According to r2SCANh, LiHf2N3 (C2/m) has a ΔHf of -1.75 eV per atom.
According to r²SCAN, WN2 (P6422) has a ΔHf of -0.30 eV per atom.
According to r2SCAN+U, Pb2ThO4 (P4/nmm) has a ΔHf of -2.58 eV per atom.
According to r²SCAN, In4B9N13 (P-3m1) has a ΔHf of -0.89 eV per atom.